{"formula": "amorphous multicomponent oxide with In, Ga and Zn cations in a mole ratio of 10:1:1", "case": "In atom (bonded to 5 O; to 6 O without the defect; 2.40 Å from the defect) at an O vacancy (charge +2; the missing O was bonded to 3 In; nearest metals In at 2.4 Å, In at 2.6 Å, In at 2.9 Å, In at 2.9 Å and Zn at 3.2 Å)", "xc": "r²SCAN", "remark": "not checked against measurements; a learned potential made the glass; without the cell's charged background, about 0.2 eV higher per unit of positive charge; with the core hole its sign may differ", "initial-state In 1s core-level shift (CLS) from the mean In binding energy in the defect-free film [eV]": 0.44, "In 1s binding energy shift in the initial-state approximation, relative to the same atom without the defect [eV]": 0.62}
{"formula": "amorphous oxide of In and Ga in the atomic ratio 3:1", "case": "In atom (bonded to 5 O; 3.79 Å from the defect) at interstitial H (charge +1; as a hydroxyl; nearest metals Ga at 2.5 Å, In at 2.7 Å, Ga at 2.9 Å, Ga at 3.2 Å and In at 3.2 Å)", "xc": "r²SCAN", "remark": "not checked against measurements; a learned potential made the glass; without the cell's charged background, about 0.2 eV higher per unit of positive charge; with the core hole its sign may differ", "initial-state In 1s core-level shift (CLS) from the mean In binding energy in the defect-free film [eV]": 0.26, "In 1s binding energy shift in the initial-state approximation, relative to the same atom without the defect [eV]": 0.13}
{"formula": "amorphous In2O3", "case": "In atom (bonded to 6 O; 2.51 Å from the defect) at interstitial H (charge +1; as a hydroxyl; nearest metals In at 2.5 Å, In at 2.5 Å, In at 2.6 Å, In at 2.7 Å and In at 2.8 Å)", "xc": "r²SCAN", "remark": "not checked against measurements; a learned potential made the glass; without the cell's charged background, about 0.2 eV higher per unit of positive charge; with the core hole its sign may differ", "initial-state In 1s core-level shift (CLS) from the mean In binding energy in the defect-free film [eV]": 0.40, "In 1s binding energy shift in the initial-state approximation, relative to the same atom without the defect [eV]": 0.08}
{"formula": "a-InGaZnO4", "case": "In atom (bonded to 4 O and 1 H; to 5 O without the defect; 1.88 Å from the defect) at an O vacancy holding one H (charge +1; as H on metal; the missing O was bonded to 2 In and 1 Zn; nearest metals In at 2.1 Å, In at 2.1 Å, Zn at 2.3 Å, Ga at 2.9 Å and Zn at 3.1 Å)", "xc": "r²SCAN", "remark": "not checked against measurements; a learned potential made the glass; the structure isn't a minimum in HSE06; without the cell's charged background, about 0.2 eV higher per unit of positive charge; with the core hole its sign may differ", "initial-state In 1s core-level shift (CLS) from the mean In binding energy in the defect-free film [eV]": 0.37, "In 1s binding energy shift in the initial-state approximation, relative to the same atom without the defect [eV]": 0.66}
{"formula": "amorphous multicomponent oxide with In, Ga and Zn cations in a mole ratio of 2:1:1", "case": "In atom (bonded to 5 O; 3.92 Å from the defect) at an O vacancy (charge 0; the missing O was bonded to 1 In, 1 Ga and 1 Zn; nearest metals Ga at 1.5 Å, In at 1.9 Å, Zn at 2.5 Å, Ga at 3.4 Å and Zn at 3.5 Å)", "xc": "r²SCAN", "remark": "not checked against measurements; a learned potential made the glass; with the core hole its sign may differ", "initial-state In 1s core-level shift (CLS) from the mean In binding energy in the defect-free film [eV]": 0.14, "In 1s binding energy shift in the initial-state approximation, relative to the same atom without the defect [eV]": -0.30}
{"formula": "amorphous multicomponent oxide with In, Ga and Zn cations in a mole ratio of 5:1:3", "case": "In atom (bonded to 6 O; 3.88 Å from the defect) at an O vacancy (charge +2; the missing O was bonded to 2 In and 1 Zn; nearest metals Zn at 2.2 Å, In at 2.3 Å, In at 2.7 Å, Zn at 3.2 Å and In at 3.3 Å)", "xc": "r²SCAN", "remark": "not checked against measurements; a learned potential made the glass; without the cell's charged background, about 0.2 eV higher per unit of positive charge; with the core hole its sign may differ", "initial-state In 1s core-level shift (CLS) from the mean In binding energy in the defect-free film [eV]": -0.14, "In 1s binding energy shift in the initial-state approximation, relative to the same atom without the defect [eV]": 0.02}
{"formula": "amorphous multicomponent oxide with In, Ga and Zn cations in a mole ratio of 3:1:2", "case": "In atom (with a share of the trapped electrons; neighbours O at 2.10, 2.19, 2.22 and 2.34 Å; nearest metal In at 2.81 Å; 3.29 Å from the defect) at interstitial H (charge -1; as a hydroxyl; nearest metals In at 2.6 Å, In at 2.7 Å, In at 3.0 Å, In at 3.0 Å and In at 3.1 Å)", "xc": "r²SCAN", "remark": "not checked against measurements; a learned potential made the glass; the structure isn't a minimum in HSE06; it may ionize in a larger cell; metals trap two of the electrons, and in HSE06 such forms are almost never as stable as charge +1; includes a lasting rearrangement of the glass; without the cell's charged background, about 0.2 eV higher per unit of positive charge; with the core hole its sign may differ", "initial-state In 1s core-level shift (CLS) from the mean In binding energy in the defect-free film [eV]": -0.07, "In 1s binding energy shift in the initial-state approximation, relative to the same atom without the defect [eV]": 0.26}
{"formula": "amorphous multicomponent oxide with In, Ga and Zn cations in a mole ratio of 4:1:1", "case": "In atom (bonded to 6 O; 2.46 Å from the defect) at interstitial H (charge -1; as a hydroxyl; nearest metals In at 2.3 Å, Zn at 2.4 Å, In at 2.5 Å, Zn at 2.5 Å and In at 2.7 Å)", "xc": "r²SCAN", "remark": "not checked against measurements; a learned potential made the glass; it may ionize in a larger cell; metals trap two of the electrons, and in HSE06 such forms are almost never as stable as charge +1; without the cell's charged background, about 0.2 eV higher per unit of positive charge; with the core hole its sign may differ", "initial-state In 1s core-level shift (CLS) from the mean In binding energy in the defect-free film [eV]": 0.10, "In 1s binding energy shift in the initial-state approximation, relative to the same atom without the defect [eV]": -0.07}